{"compound": "orthorhombic Ho2Al", "space_group": "#62", "method": "r2SCAN", "absorption of a small sphere in water (400 to 700 nm) [μm²/μm³]": 17, "absorption of a small sphere in water (700 to 1350 nm) [μm²/μm³]": 5.3}
{"compound": "tetragonal CaRhSn3", "space_group": "#107", "method": "r2SCAN", "absorption of a small sphere in water (400 to 700 nm) [μm²/μm³]": 17, "absorption of a small sphere in water (700 to 1350 nm) [μm²/μm³]": 4.8}
{"compound": "Ba2In2Bi5", "space_group": "P4/mmm", "method": "r²SCAN+rVV10", "absorption of a small sphere in water (400 to 700 nm) [μm²/μm³]": 17, "absorption of a small sphere in water (700 to 1350 nm) [μm²/μm³]": 3.9}
{"compound": "rhombohedral CaCu3S3", "space_group": "#148", "method": "r2SCAN", "absorption of a small sphere in water (400 to 700 nm) [μm²/μm³]": 2.7, "absorption of a small sphere in water (700 to 1350 nm) [μm²/μm³]": 17}
{"compound": "Y3Se2", "space_group": "P-3m1", "method": "r²SCAN+rVV10", "absorption of a small sphere in water (400 to 700 nm) [μm²/μm³]": 36, "absorption of a small sphere in water (700 to 1350 nm) [μm²/μm³]": 7.6}
{"compound": "trigonal HfZr3Sn2C2", "space_group": "#156", "method": "r2SCAN", "absorption of a small sphere in water (400 to 700 nm) [μm²/μm³]": 14, "absorption of a small sphere in water (700 to 1350 nm) [μm²/μm³]": 6.7}
{"compound": "orthorhombic TaV4W3", "space_group": "#47", "method": "r2SCAN", "absorption of a small sphere in water (400 to 700 nm) [μm²/μm³]": 11, "absorption of a small sphere in water (700 to 1350 nm) [μm²/μm³]": 5.3}
{"compound": "Ba2PdAg", "space_group": "P4/mmm", "method": "r2SCAN", "absorption of a small sphere in water (400 to 700 nm) [μm²/μm³]": 17, "absorption of a small sphere in water (700 to 1350 nm) [μm²/μm³]": 9.9}
{"compound": "orthorhombic Sr2GaSn3", "space_group": "#25", "method": "r2SCAN", "absorption of a small sphere in water (400 to 700 nm) [μm²/μm³]": 14, "absorption of a small sphere in water (700 to 1350 nm) [μm²/μm³]": 10}
{"compound": "orthorhombic Ga5Sn", "space_group": "#71", "method": "r2SCAN", "absorption of a small sphere in water (400 to 700 nm) [μm²/μm³]": 3.2, "absorption of a small sphere in water (700 to 1350 nm) [μm²/μm³]": 1.0}
{"compound": "orthorhombic Sc3Pt2Zn9", "space_group": "#71", "method": "r2SCAN", "absorption of a small sphere in water (400 to 700 nm) [μm²/μm³]": 21, "absorption of a small sphere in water (700 to 1350 nm) [μm²/μm³]": 4.4}
{"compound": "BaMgIrZn2", "space_group": "P4/mmm", "method": "r2SCAN", "absorption of a small sphere in water (400 to 700 nm) [μm²/μm³]": 15, "absorption of a small sphere in water (700 to 1350 nm) [μm²/μm³]": 16}